HSE06@PBE predicts that Ga4Se3S in P3m1 has a calculated electronic band gap of 1.7 eV. GGA-PBE gives Cd5S3SeTe in Imm2 (pressurized to 8 GPa) a calculated electronic band gap of 0.7 eV. GGA-PBE gives 21R-silicon carbide (+2.4% biaxial strain parallel to (0001)) a calculated electronic band gap of 1.7 eV. When unstrained SiC (21R, R3m) is measured, the band gap is 2.86 eV (exciton energy gap, at 4.2 or 6 K). GGA-PBEsol predicts that Y2GaBN4 in Pm has a calculated electronic band gap of 1.7 eV. HSE06@PBE gives Sn3GeO8 in Pmm2 a calculated electronic band gap of 2.2 eV. B3LYP+D3(BJ)-ATM predicts that AlY3N4 in R-3m has a calculated electronic band gap of 1.8 eV. vdW-DF-cx predicts that B20 cobalt monosilicide in P2_13 (-1% biaxial strain parallel to (001)) has a calculated electronic band gap of 0.0 eV. r²SCAN predicts that TiNbSi4 in Pmma (-3% biaxial strain in the (001) plane) has a calculated electronic band gap of 0.0 eV. GGA-PBEsol gives Al2LiNaO4 in C222_1 a calculated electronic band gap of 4.1 eV. HSE06@PBE predicts that Cd2ZnMgF8 in Immm has a calculated electronic band gap of 5.7 eV. GGA-PBE predicts that HfGe2 in Fddd has a calculated electronic band gap of 0.0 eV. As measured, HfGe2 (Cmcm) has a band gap of 0 eV (a metal, no gap). GGA-PBEsol predicts that PVO4 in Cmmm (lattice fixed to that of PNbO4) has a calculated electronic band gap of 0.0 eV. HSE06@PBE predicts that PtZrS4 in C2/m (+0.75% biaxial strain parallel to (100)) has a calculated electronic band gap of 1.1 eV. GW (G0W0@PBE) gives Ge2SbScSe5 in P3m1 a calculated electronic band gap of 0.9 eV. r²SCAN gives Al4P3As in Cm (-3.6% strain along [010], no Poisson relaxation) a calculated electronic band gap of 1.5 eV. PBEsol+SOC gives Pt2GeSi in P4/mmm a calculated electronic band gap of 0.0 eV.